{"compound": "gaseous Fe(CO)3", "system": "name: tricarbonyliron", "method": "PBE0-D3(BJ)//ωB97X-D3(BJ)", "AIE [eV]": 7.05}
{"compound": "a-InGaZnO4 obtained at a quenching rate of 270 K ps⁻¹", "system": "In atom (bonded to 6 O; 2.67 Å from the defect) at interstitial H (charge -1; as a hydroxyl; nearest metals Zn at 2.6 Å, In at 2.7 Å, In at 2.7 Å, In at 2.7 Å and In at 2.9 Å)", "method": "LAK on r2SCAN geometries", "remark": "such values missed their lab check, which had only other elements; a learned potential made the glass; it may ionize in a larger cell; metals trap two of the electrons, and in HSE06 such forms are almost never as stable as charge +1", "¹¹⁵In NQCC (C_Q) [MHz]": 268}
{"compound": "gas-phase dissociation Mo(NtBu)2Me2 → Mo(NtBu)2Me + CH3", "method": "PBE0-D3(BJ)//ωB97X-D3(BJ)", "remark": "not checked against measurements", "bond cleavage energy at 0 K [eV]": 2.93}
{"compound": "IrSi", "space_group": "Pnma, orthorhombic", "system": "randomly placed Si atoms on Ir sites, 6% of Ir sites, equivalent to 3.0 per 100 total lattice sites", "method": "PBEsol", "remark": "a cell changed shape, which a film might not allow", "Fermi-level DOS per atom [states/(eV atom)]": 0.26}
{"compound": "a parallel bilayer of PtS2 on H-MoTe2 in AbA CaB stacking", "system": "sites lettered from the bottom, anions in capitals, strained to a common lattice", "method": "rev-vdW-DF2 with spin-orbit coupling", "remark": "not checked against measurements", "absolute K-point VBM position (referenced to the vacuum above) [eV]": -5.246, "proportion of the valence-band-edge state localised in layer 1 from the bottom [%]": 98, "proportion of the valence-band-edge state localised in layer 2 from the bottom [%]": 2, "CBM energy at 0.70 of the distance from Γ to K, referenced to the top-surface vacuum level [eV]": -4.818, "proportion of the conduction-band-edge state localised in layer 1 from the bottom [%]": 7, "proportion of the conduction-band-edge state localised in layer 2 from the bottom [%]": 93}
{"compound": "the aqueous cleavage of the Si-N bond of Si(NHSiH3)3-NH2 (a cluster model of silicon nitride) by HO2⁻ (keeping its O-O bond)", "system": "3 further explicit waters, etchant at 1 mol/L, associative path", "method": "LC-ωPBE-D3(BJ)/SMD//B3LYP-D4", "remark": "this method missed its lab check", "G_rel of the reactant complex (RC) at 25 °C, with the infinitely separated reactants set to zero [kJ mol⁻¹]": 8.4, "Gibbs free energy of the first transition state (Si-O bond formation) relative to the separated reactants at 25 °C [kJ mol⁻¹]": 52.1, "relative Gibbs energy of intermediate 1 (adduct, 25 °C, separated reactants = 0) [kJ mol⁻¹]": 33.1, "free energy of the hydrogen-transfer transition state TS2 with respect to the isolated reactants at 25 °C [kJ mol⁻¹]": 48.4, "relative Gibbs energy of the adduct INT2 (25 °C, separated reactants as zero) [kJ mol⁻¹]": 13.5, "Gibbs energy of the third activated complex (Si-O bond forming) minus the summed Gibbs energies of the individual reactants at 25 °C [kJ mol⁻¹]": 54.6}
{"compound": "FeI + I⁻ channel of DEA to gaseous FeI2", "method": "PBE0-D3(BJ)//ωB97X-D3(BJ)", "remark": "not checked against measurements; a ground state's spin is unsure", "thermochemical onset at 0 K [eV]": 0.42}
{"compound": "gaseous W(NMe2)5", "method": "PBE0-D3(BJ)", "dipole moment of the molecule, μ [D]": 0.30, "E_HOMO [eV]": -4.02, "calculated HOMO–LUMO gap [eV]": 2.96, "ZPE [kJ mol⁻¹]": 1080.8, "standard molar entropy S°_m(298 K) [J/(mol K)]": 664, "strongest IR band position (harmonic) [1/cm]": 2963}
{"compound": "diamond cubic Si", "space_group": "Fd-3m", "system": "Ge on Si's site next to a vacancy of Si, in its lowest form at each charge", "method": "HSE06", "remark": "the spin is unsure; it may have changed its form", "(+1/0) charge transition level above the VBM at +1% strain under uniaxial stress along [110], most favorable defect orientation [eV]": 0.151}
{"compound": "methylated amorphous SiO2 with 2.8 Si-CH3/nm² and 1.4 OH/nm² (model of SiOCH)", "system": "reaction O-H* + APTES → O-Si(OEt)2(C3H8N)* + EtOH (APTES = (3-aminopropyl)triethoxysilane), 1.45 nm² periodic slab, gas held at 10 Pa", "method": "transition-state theory on optB88-vdW//r2SCAN+rVV10", "remark": "r2SCAN+rVV10 missed its lab check on sticking probabilities; one patch of a glass that a learned potential made; the slab may have a lower form", "log10 of the net turnover frequency in s⁻¹ at 150 °C, neglecting competing reactions": -2.3, "log10 of the net turnover frequency in s⁻¹ at 250 °C, neglecting competing reactions": -1.7, "log10 of the net turnover frequency in s⁻¹ at 350 °C, neglecting competing reactions": -2.4, "log10 of the net turnover frequency in s⁻¹ at 450 °C, neglecting competing reactions": -2.8}
{"compound": "acetone adsorbed on a free monolayer of MoS2", "system": "associative (non-dissociative) adsorption at 0.72 nm⁻²", "method": "HSE06-D3//r2SCAN+rVV10", "remark": "not checked against measurements", "adsorption energy, negative when adsorption is favourable [eV]": -0.44}
{"compound": "O2 group replacing one Se atom in a suspended 1T-HfSe2 monolayer", "method": "rev-vdW-DF2", "remark": "depends on the cell's size; the same atoms are lower as another defect; one charge is never the lowest in HSE06 (negative U); such values missed their lab check", "ε(0/-1) − E_v [eV]": 0.20, "E_c − ε(0/-1) [eV]": 0.36, "position of the 0/-1 defect transition level relative to E_vac [eV]": -5.49}